According to DD-RSH-CAM, the point defect Ag_Zr in orthorhombic lead zirconate (remark: this charge state isn't settled) has a minimum Ag–O interatomic distance in charge state +1 of 1.96 angstrom, an off-center displacement of Ag (charge state +1) of 0.15 angstrom, a minimum Ag–O interatomic distance in charge state 0 of 2.00 angstrom, an off-center displacement of Ag (charge state 0) of 0.08 angstrom, a minimum Ag–O interatomic distance in charge state -1 of 1.99 angstrom and an off-center displacement of Ag (charge state -1) of 0.09 angstrom.
At the DD-RSH-CAM level, interstitial Ag in Zn2SnO4 (P4122) shows a minimum Ag–O interatomic distance in charge state +2 of 2.02 angstrom and a minimum Ag–O interatomic distance in charge state +1 of 2.10 angstrom.
According to DD-RSH-CAM, the point defect Ag_Zr in HZO (HfZrO4) (#65) has a minimum Ag–O interatomic distance in charge state +1 of 2.00 angstrom, an off-center displacement of Ag (charge state +1) of 0.00 angstrom, a minimum Ag–O interatomic distance in charge state 0 of 2.04 angstrom, an off-center displacement of Ag (charge state 0) of 0.00 angstrom, a minimum Ag–O interatomic distance in charge state -2 of 2.14 angstrom and an off-center displacement of Ag (charge state -2) of 0.00 angstrom.